Computed values

DFT-PBEsol run on NaFeP [P4/nmm], (101) surface, 6.5 Å film finished: average nearest-neighbour interatomic distance = 2.379 Å, distance between the top and bottom atomic planes of the slab = 5.721 Å, separation of the closest pair of atoms = 2.138 Å
DFT-r2SCAN run on RuAsSe(001) [P21], 8.5-Å-thick slab finished: average nearest-neighbour interatomic distance = 2.376 Å, distance between the top and bottom atomic planes of the slab = 6.684 Å, separation of the closest pair of atoms = 2.323 Å
DFT-r2SCAN run on TiMoVO6 [P42nm], (100) surface, 7.0 Å film finished: average nearest-neighbour interatomic distance = 1.860 Å, distance between the top and bottom atomic planes of the slab = 6.894 Å, separation of the closest pair of atoms = 1.794 Å
DFT-r2SCAN run on Zr-Ir compound ZrIr [Cmcm], (001) surface, 8.6-Å-thick slab finished: average nearest-neighbour interatomic distance = 2.688 Å, distance between the top and bottom atomic planes of the slab = 6.740 Å, separation of the closest pair of atoms = 2.645 Å